Calculated properties

PBEsol on HSE06 bands + SOC gives InAl2N3 (space group P3m1) a hole mobility at 300 K (in the basal plane) of 40.73 cm²/(V s), a hole mobility at 300 K (along c) of 0.641 cm²/(V s), a hole mobility at 300 K (along the stress) of 0.641 cm²/(V s) and a hole mobility at 300 K (across the stress, on average) of 40.73 cm²/(V s).